Computed values

Within PBEsol, Ar on W's site at the 1/2⟨111⟩ screw dislocation in cubic W (Im3̄m, no. 229) (Burgers vector 1/2⟨111⟩, line along ⟨111⟩, one defect per 8.2 Å of line) is found to have a distance between Ar and its closest neighboring atom at the core of 2.56 Å, a Löwdin Q(Ar), core site of 0.46 e, a core-centre distance of the minimum-energy site of 1.2 Å and a percentage excess in Voronoi volume at its preferred site in the pristine core of 3.4 %.